DFT results

* α-Ga2O3 (R-3c) with Si on 1.56% of the Ga sites (6.5×10²⁰ cm⁻³), periodic array of neutral dopants, at the undoped r2SCAN lattice, no spin-orbit coupling: TASK on r2SCAN geometries (remark: not checked against measurements) computed band gap of the undoped host 4.573 eV